First-principles data

When vacancy-assisted potassium migration in titanium (Ti) (P6_3/mmc, no. 194) (on Ti's site, paired with a vacancy of Ti) is calculated with r²SCAN (remark: a structure wasn't relaxed in its final electronic state), the magnetic moment of K (at the transition state) is 0.04 μB, the relaxation volume (at the transition state) is 7.4 Å³ and the shortest K-Ti distance (at the transition state) is 2.91 Å.